Calculated properties

WSe₂(bottom)/MoSe₂(middle)/WSe₂(top) trilayer in AbA BaB AbA registry, stacking listed bottom to top, anions in uppercase, layers strained to a common in-plane lattice constant; rev-vdW-DF2 (remark: not checked against measurements; sensitive to the choice of valence shells); interlayer E_bind (per interface): 23.05 meV/Å²
a-In–Ga–Zn–O with cation ratio In:Ga:Zn = 2:3:1, O atom (neighbours Ga at 1.87 Å (which has 4 O), Zn at 1.89 Å (4 O), In at 2.15 Å (6 O), In at 2.20 Å (6 O); 3.97 Å from the defect) at an O vacancy (charge 0; the missing O was bonded to 1 In and 2 Ga; nearest metals In at 1.3 Å, Ga at 1.8 Å, Ga at 2.4 Å, In at 3.3 Å and Zn at 3.5 Å); LAK ΔSCF on r2SCAN geometries (remark: not checked against measurements; a learned potential made the glass); O 1s core-level shift (CLS) from the mean O binding energy in the pristine film: 0.30 eV